{"compound": "HNMe2 adsorbed on fluorinated β-Ga2O3(010), with 2.9 terminal F and 8.7 bridging F per nm²", "system": "molecular adsorption, coverage 0.73 nm⁻²", "method": "rev-vdW-DF2//r2SCAN+rVV10", "remark": "not checked against measurements; the surface is metastable, as it has a lower form", "adsorption energy (negative if bound) [eV]": -2.09}
{"compound": "BMe3 adsorbed on β-Si3N4(0001) with 6.0 NH2 and 6.0 NH per nm²", "system": "molecular adsorption, coverage 0.67 nm⁻²", "method": "HSE06-D3//r2SCAN+rVV10", "remark": "not checked against measurements", "adsorption energy (negative if bound) [eV]": -0.96}
{"compound": "RuCpEt(CO)2 adsorbed on amorphous Si2N2O with 1.7 NH2, 3.4 OH and 3.4 NH per nm²", "system": "coverage 0.85 per nm², intact", "method": "ωB97M-V//r2SCAN+rVV10", "remark": "not checked against measurements; one small patch, and a learned potential made the glass; the surface is metastable, as it has a lower form", "adsorption energy (negative if bound) [eV]": -0.91}
{"compound": "1,5-cyclooctadiene adsorbed on α-cristobalite SiO2(101) with 4.9 single silanols per nm²", "system": "molecular adsorption, coverage 0.61 nm⁻²", "method": "HSE06-D3//r2SCAN+rVV10", "remark": "the same calculation in r2SCAN+rVV10 missed its lab check", "adsorption energy (negative if bound) [eV]": -0.82}
{"compound": "SiMe3(NMe2) adsorbed on bare monoclinic HfO2(001)", "system": "molecular adsorption, coverage 0.95 nm⁻²", "method": "rev-vdW-DF2//r2SCAN+rVV10", "remark": "not checked against measurements; the surface is metastable, as it has a lower form; a bond of the surface opens", "adsorption energy (negative if bound) [eV]": -1.30}
{"compound": "dicobalt hexacarbonyl tert-butylacetylene adsorbed on 4H-SiC(0001), with one H on each top Si atom", "system": "molecular adsorption, coverage 0.64 nm⁻²", "method": "RPBE-D3//r2SCAN+rVV10", "remark": "not checked against measurements", "adsorption energy (negative if bound) [eV]": -0.63}
{"compound": "ZrCp(NMe2)3 adsorbed on hydroxylated anatase TiO2(001), with 4.7 terminal OH per nm²", "system": "coverage 0.78 per nm², intact", "method": "rev-vdW-DF2//r2SCAN+rVV10", "remark": "not checked against measurements; the real surface's reconstruction is left out; at best metastable, as a reacted form is lower in r2SCAN+rVV10", "adsorption energy (negative if bound) [eV]": -0.80}
{"compound": "fluorinated α-Al₂O₃(0001) (15.3 bridging F/nm²) with adsorbed SF₆", "system": "molecular adsorption, coverage 0.73 nm⁻²", "method": "rev-vdW-DF2//r2SCAN+rVV10", "remark": "not checked against measurements", "adsorption energy (negative if bound) [eV]": -0.16}
{"compound": "CpH adsorbed on Al-terminated Al3Ta(110)", "method": "r2SCAN+rVV10//rev-vdW-DF2", "remark": "the same calculation in rev-vdW-DF2 missed its lab check", "adsorption energy (negative if bound) [eV]": -0.89, "formation energy (against CH4(g) and H2(g)) [eV]": 5.87}
{"compound": "TiCl4 adsorbed on fluorinated bixbyite In2O3(111), with 10.1 F per nm²", "system": "coverage 0.56 per nm², intact", "method": "rev-vdW-DF2//r2SCAN+rVV10", "remark": "not checked against measurements; distant slab atoms move, so it may depend on the cell's size; one of several forms of this termination; at best metastable, as a reacted form is lower in r2SCAN+rVV10; a bond of the surface opens", "adsorption energy (negative if bound) [eV]": -1.44}
{"compound": "AlCl₃* on Cu(111)", "method": "RPBE//rev-vdW-DF2", "remark": "the same calculation in rev-vdW-DF2 missed its lab check", "adsorption energy (negative if bound) [eV]": -0.26, "formation energy (against Al(s), HCl(g) and H2(g)) [eV]": -3.15}
{"compound": "EtOH adsorbed on Si(100)-(2×1), with one NH2 and one H on each dimer, and every NH2 on the same side of the row", "system": "molecular adsorption, coverage 0.85 nm⁻²", "method": "rev-vdW-DF2//r2SCAN+rVV10", "remark": "not checked against measurements", "adsorption energy (negative if bound) [eV]": -0.62}
{"compound": "AlI₃ on the Al-terminated (110) surface of Al₃Ti", "method": "rev-vdW-DF2", "remark": "this method missed its lab check; some starts fell apart, so it may be short-lived", "adsorption energy (negative if bound) [eV]": -2.43, "formation energy (against Al(s), HI(g) and H2(g)) [eV]": -5.15}
{"compound": "cyclic C(CH₂CH₃)CH₂CH₂CH₂CH adsorbed on the Ru(0001) surface", "method": "r2SCAN+rVV10//rev-vdW-DF2", "remark": "the same calculation in rev-vdW-DF2 missed its lab check", "adsorption energy (negative if bound) [eV]": -1.96, "formation energy (against CH4(g) and H2(g)) [eV]": 4.70}
{"compound": "AlEt3 adsorbed on bare monoclinic ZrO2(-111)", "system": "molecular adsorption, coverage 0.75 nm⁻²", "method": "RPBE-D3//r2SCAN+rVV10", "remark": "not checked against measurements; counts from the monomer, though the vapour can be largely dimers", "adsorption energy (negative if bound) [eV]": -2.16}
{"compound": "SiH4 adsorbed on fluorinated bixbyite Y2O3(111), with 3.1 bridging F per nm²", "system": "coverage 0.52 per nm², intact", "method": "ωB97M-V//r2SCAN+rVV10", "remark": "not checked against measurements", "adsorption energy (negative if bound) [eV]": -0.64}
{"compound": "N(CH₃)₃* on W(110)", "method": "rev-vdW-DF2", "remark": "this method missed its lab check", "adsorption energy (negative if bound) [eV]": -1.23, "formation energy (against CH4(g), NH3(g) and H2(g)) [eV]": 1.39}
{"compound": "adsorbed NH₃ on unpassivated Ge(100) with a p(2×2) buckled-dimer reconstruction", "system": "molecular adsorption, coverage 0.78 nm⁻²", "method": "r2SCAN+rVV10", "remark": "this method missed its lab check", "adsorption energy (negative if bound) [eV]": -1.23}
{"compound": "AlMe3 adsorbed on bare TiN(111), ending in Ti", "system": "molecular adsorption, coverage 1.08 nm⁻²", "method": "r2SCAN+rVV10", "remark": "this method missed its lab check; the program warned about an electronic state; the slab's magnetism is unchecked; the slab's magnetism is probably much exaggerated; counts from the monomer, though the vapour can be largely dimers; at best metastable, as a reacted form is lower in r2SCAN+rVV10", "adsorption energy (negative if bound) [eV]": -3.01}
{"compound": "atomic H adsorbed on GaAs(110), with one OH on each top Ga and one H on each top As", "system": "coverage 0.74 per nm²", "method": "r2SCAN+rVV10", "remark": "not checked against measurements; the surface is metastable, as it has a lower form; at best metastable, as a reacted form is lower in r2SCAN+rVV10; a bond of the surface opens", "adsorption energy (negative if bound) [eV]": -0.79, "adsorption energy (against half a free H2 molecule) [eV]": 1.55}
{"compound": "RhCl(CO)₂ on the Al/Rh-terminated (110) surface of RhAl at an initial H coverage of 11.9 atoms nm⁻²", "system": "slab cell with a surface area of 1.01 nm²", "method": "rev-vdW-DF2", "remark": "this method missed its lab check on clean surfaces", "adsorption energy (negative if bound) [eV]": -3.00}
{"compound": "H₂ adsorbed on (112)-oriented, Si-terminated tetragonal MoSi₂ after predeposition of 16.9 Si atoms per nm²", "system": "slab cell with a surface area of 1.24 nm²", "method": "optB88-vdW//rev-vdW-DF2", "remark": "the same calculation in rev-vdW-DF2 missed its lab check on clean surfaces; the surface itself rearranges; the layer rearranges into a lower form than its reference; the layer has a lower arrangement that the search missed", "adsorption energy (negative if bound) [eV]": -0.10, "change in adsorption energy from the clean surface (positive if weaker) [eV]": -0.02}
{"compound": "Ir(acac)(CO)2 adsorbed on Ir(111) precovered with 2.5 acac per nm²", "system": "1.61 nm² cell, acac: acetylacetonate", "method": "rev-vdW-DF2", "remark": "this method missed its lab check on clean surfaces", "adsorption energy (negative if bound) [eV]": -1.48, "change in adsorption energy from the clean surface (positive if weaker) [eV]": 1.51}
{"compound": "benzene adsorbed on diamond(100)-(2×1), with one H on each dimer atom", "system": "coverage 0.99 per nm², intact", "method": "RPBE-D3//r2SCAN+rVV10", "remark": "not checked against measurements", "adsorption energy (negative if bound) [eV]": -0.38}
{"compound": "SiCl₄/NiAl(110) adsorption system with a bare substrate", "system": "molecular adsorption, coverage 1.08 nm⁻²", "method": "vdW-DF2", "remark": "the same calculation in r2SCAN+rVV10 missed its lab check; at best metastable, as a reacted form is lower in r2SCAN+rVV10", "adsorption energy (negative if bound) [eV]": -0.34}
{"compound": "MoH2Cp2 adsorbed on Mo(321)", "method": "rev-vdW-DF2", "remark": "this method missed its lab check", "adsorption energy (negative if bound) [eV]": -4.55, "formation energy (against Mo(s), CH4(g) and H2(g)) [eV]": 7.24}
{"compound": "GaEt3 adsorbed on bare CoSi2(111), ending in a Si-Co-Si trilayer", "system": "coverage 0.91 per nm², intact", "method": "r2SCAN+rVV10", "remark": "not checked against measurements; at best metastable, as a reacted form is lower in r2SCAN+rVV10", "adsorption energy (negative if bound) [eV]": -0.87}
{"compound": "atomic N adsorbed on hydroxylated wurtzite ZnO(0001), with 5.6 bridging OH per nm²", "system": "coverage 0.92 per nm²", "method": "r2SCAN+rVV10", "remark": "not checked against measurements; the slab has an unscreened polarization field; a bond of the surface opens", "adsorption energy (negative if bound) [eV]": -1.82, "adsorption energy (against half a free N2 molecule) [eV]": 2.97}
{"compound": "atomic Cl on the Si-terminated C54-TiSi₂(111) surface precovered with 17.6 Si atoms/nm²", "system": "slab cell with a surface area of 1.36 nm²", "method": "RPBE//rev-vdW-DF2", "remark": "the same calculation in rev-vdW-DF2 missed its lab check on clean surfaces; the surface itself rearranges; the layer rearranges into a lower form than its reference; the layer has a lower arrangement that the search missed; the search may have missed a lower arrangement of the layer", "adsorption energy (negative if bound) [eV]": -3.47, "change in adsorption energy from the clean surface (positive if weaker) [eV]": -0.60}
{"compound": "AlH₂Cl(ads) on Al₃Sc(111) with Al/Sc termination", "method": "optB88-vdW//rev-vdW-DF2", "remark": "the same calculation in rev-vdW-DF2 missed its lab check; some starts fell apart, so it may be short-lived", "adsorption energy (negative if bound) [eV]": -1.71, "formation energy (against Al(s), HCl(g) and H2(g)) [eV]": -2.10}